DFT results

Within r²SCAN, NbCoRuIn (F-43m, No. 216) is found to have an ε_2^inter(0.5 eV) of 33, an ε_2^inter(0.75 eV) of 19, an ε_2^inter(1 eV) of 17, an ε_2^inter(1.25 eV) of 24, an ε_2^inter(1.5 eV) of 23 and an ε_2^inter(2 eV) of 21.
Within r²SCAN, LaNiAu (P2_1/c, No. 14) is found to have an ε_2^inter(3 eV) of 13 and an ε_2^inter(5 eV) of 6.4.
EuAgAs (P63/mmc) was studied in r²SCAN, where its ε_2^inter(3 eV) equals 16 and its ε_2^inter(5 eV) equals 7.6.
Sc4Pd3Pt (R-3m) was studied in r²SCAN, where its ε_2^inter(3 eV) equals 3.7 and its ε_2^inter(5 eV) equals 15.
Y2Ir4InSi3 (P-4m2, No. 115) was studied in r²SCAN, where its ε_2^inter(0.5 eV) equals 41, its ε_2^inter(0.75 eV) equals 36, its ε_2^inter(1 eV) equals 38, its ε_2^inter(1.25 eV) equals 25, its ε_2^inter(1.5 eV) equals 20 and its ε_2^inter(2 eV) equals 16.
Hf4GaGe7 (I-4m2, No. 119) was studied in r²SCAN, where its ε_2^inter(3 eV) equals 22 and its ε_2^inter(5 eV) equals 14.
Within r²SCAN, LaPtSi3 (I4mm, No. 107) is found to have an ε_2^inter(0.5 eV) of 45, an ε_2^inter(0.75 eV) of 29, an ε_2^inter(1 eV) of 22, an ε_2^inter(1.25 eV) of 20, an ε_2^inter(1.5 eV) of 23 and an ε_2^inter(2 eV) of 22.
Within r²SCAN, ScNbRu2 (P4/mmm, No. 123) is found to have an ε_2^inter(0.5 eV) of 14, an ε_2^inter(0.75 eV) of 27, an ε_2^inter(1 eV) of 26, an ε_2^inter(1.25 eV) of 25, an ε_2^inter(1.5 eV) of 24 and an ε_2^inter(2 eV) of 36.